Simulation summary

alpha-Ge, arsenic-vacancy complex (As(Ge)–V(Ge)), using measured cell parameters, net charge -1 by r2SCAN meta-GGA (remark: such values missed their lab check; the ground state's spin is unsure; one k-point can split like atoms by about 0.3 eV) -> germanium 2p initial-state chemical shift in binding energy, referenced to the perfect host and averaged over the 2 atoms in the highest-valued of 3 distinct sets located 4.1 Å from the centre of the defect -0.17 eV, initial-state Ge 2p core-level binding-energy shift relative to the perfect crystal (single atom 4.9 Å from the defect center, lower value of the 2 inequivalent sites at that distance) -0.47 eV, initial-state Ge 2p core-level binding energy shift relative to the pristine crystal for an atom 4.9 Å from the defect center (higher value of 2 inequivalent site types at that distance) -0.32 eV, initial-state chemical shift of the germanium 2p binding energy for one atom 5.0 Å from the centre of the defect, referenced to the perfect lattice -0.31 eV, initial-state chemical shift of the germanium 2p binding energy for one atom 5.8 Å from the centre of the defect, referenced to the perfect lattice -0.32 eV